formula	symmetry	system	method	remark	Hf-177 isotropic HFCC [MHz]	dipolar ¹⁷⁷Hf hyperfine coupling constant T (A∥ = a_iso + 2T) [MHz]
monoclinic HfO2	P21/c	F on O's site next to Nb on Hf's site, charge +1, spin 1/2, on the O site with 3 Hf at a mean 2.08 Å, about C1 symmetry, nucleus: Hf with 7 O at 2.03 to 2.28 Å, 3.35 Å from the atom with the most spin	hybrid DFT (HSE06)	hardly checked against measurements for such a metal; the isotropic part lacks core polarization	10.5	0.51